Computed values

Within TASK, monoclinic NaLiAu₂Pb₂Te₄ (space group P2) is found to have a calculated direct band gap of 2.371 eV.
Within MS1, monoclinic MgZnCd₅Te₇ (space group Cm) (2 GPa) is found to have a calculated direct band gap of 1.311 eV.
Within HSE06, orthorhombic CaO₃ (space group Aea2) is found to have a calculated direct band gap of 4.690 eV.
orthorhombic PbCd₂S₃ (space group Imm2) (uniaxial [001] strain of +4.5%, laterally clamped) was studied in HSE06, where its calculated direct band gap equals 2.752 eV.
rhombohedral ordered Ga₀.₂₅In₀.₇₅N (space group R3̄m) was studied in WC, where its calculated direct band gap equals 0.308 eV.
Within TPSSh, wurtzite GaAs (space group P6₃mc) (under biaxial strain of +3% in the (112̄0) plane, other dimensions fixed) is found to have a calculated direct band gap of 0.546 eV, an E(ε) − E(0) of 19.54 meV atom⁻¹ and an average in-plane normal stress (+ tensile, − compressive) of 4.451 GPa. Experiment gives unstrained GaAs (cubic, F-43m) a band gap of 1.35 eV.
trigonal InAl₃P₃Sb (space group P3m1) (with the lattice vectors of InGa₃P₃Sb) was studied in GW (G0W0@r2SCAN), where its calculated direct band gap equals 1.347 eV.
cubic PdTl₂F₆ (space group Fm3̄m) was studied in mBJ, where its calculated direct band gap equals 2.455 eV.
Within ωB97X, tetragonal SrAl₂Te₄ (space group I422) (under biaxial strain of -2.25% in the (001) plane, other dimensions fixed) is found to have a calculated direct band gap of 6.591 eV.
Within TASK, monoclinic In₃GaTe₂SeS (space group Cm) ([001], [010] shear strain component = +6.75%) is found to have a calculated direct band gap of 1.456 eV.
tetragonal Li₂MgCdSb₂ (space group P4̄m2) was studied in HSE06, where its calculated direct band gap equals 1.618 eV.
rhombohedral Ag₇TaO₆ (space group R3) was studied in HSE06, where its calculated direct band gap equals 1.851 eV.